Computed values

## GeTeSe (I2₁2₁2₁)
DFT (r2SCAN) results
heat of formation: -0.2 eV/atom